Simulation summary

We ran DFT-PBEsol on a neutral vanadium monovacancy (v_V) (site 1 of 2) in CaHfV2O8 (#119) (36-site supercell) (remark: doubtful: two programs disagree under PBEsol) and found that its maximum spin magnetic moment on a single atom is 0.758 Bohr magnetons. When perovskite YTiO3 (Pnma) is calculated with WC (remark: doubtful: differences from other cells or methods may come from unequal k-meshes, smearings or other settings), the maximum spin magnetic moment on a single atom is 0.801 Bohr magnetons. In experiments on it, the ordered moment is 0.77 μB (powder, for Ti, low temperature, neutron diffraction). We ran DFT-r2SCAN on Li2MnBr5 (#8) and found that its maximum spin magnetic moment on a single atom is 3.867 Bohr magnetons. We ran BEEF-vdW on FeIn2Se4 (#82) and found that its maximum spin magnetic moment on a single atom is 3.274 Bohr magnetons. When a neutral C-on-Br antisite (C_Br) in Ba2CN2BrI (#8) (28-site supercell) is calculated with TASK (remark: doubtful: differences from other cells or methods may come from unequal k-meshes, smearings or other settings), the maximum spin magnetic moment on a single atom is 1.230 Bohr magnetons. We ran DFT-HSE06 on TlFeBr3 (#62) and found that its maximum spin magnetic moment on a single atom is 3.681 Bohr magnetons. We ran HISS on FeMn2S4 (#8) and found that its maximum spin magnetic moment on a single atom is 4.144 Bohr magnetons. We ran HISS on Fe8N (#139) and found that its maximum spin magnetic moment on a single atom is 3.142 Bohr magnetons. As measured, it has an ordered moment of 2.8 μB (α'', powder, for Fe, 298 K, average over Fe sites, approximate, neutron diffraction). When Mn replacing Ti (Mn_Ti) (site 2 of 2) in Ti3MoCo2Si3 (#38) (substitution level 1/12) is calculated with HSE12s, the maximum spin magnetic moment on a single atom is 4.086 Bohr magnetons. When Cr substituting for Ta in Ta2O5 (Pmmn) (12.5% Cr) is calculated with DFT-PBEsol (remark: doubtful: differences from other cells or methods may come from unequal k-meshes, smearings or other settings), the maximum spin magnetic moment on a single atom is 0.821 Bohr magnetons. We ran DFT-HSE06 on the (10-10) face of MnSe (#186) (3.6 Å thick layer) (remark: not the ground state) and found that its maximum spin magnetic moment on a single atom is 4.560 Bohr magnetons. When a (010)-oriented film of TiVO4 (~8 Å thick ({100} of the parent tetragonal lattice)) is calculated with HSE03, the maximum spin magnetic moment on a single atom is 0.830 Bohr magnetons.